Simulation summary

Task: estimate the transition-state theory on r²SCAN+rVV10 (no better than guessing on published processes) result for the initial uptake of tetraisopropoxohafnium after the inhibitor bis(dimethylamino)dimethylsilane (100 Pa; a full layer wherever it stays) on bare W(110) surface relative to amorphous SiO₂ with 4.1 OH nm⁻² (precursor partial pressure 10 Pa) (remark: this method missed its lab check on sticking probabilities; first steps on ideal surfaces, not a film's selectivity; one patch of a glass that a learned potential made; the slab has a lower form; this approach missed its lab check on selectivity; uptake on SiO2 may be too high; uptake on W(110) may be too high).
Answer: log10 of the uptake rate ratio of W(110) to SiO₂ at 150 °C -7.4, log10 of the uptake rate ratio of W(110) to SiO₂ at 250 °C -6.3 and log10 of the uptake rate ratio of W(110) to SiO₂ at 350 °C -5.5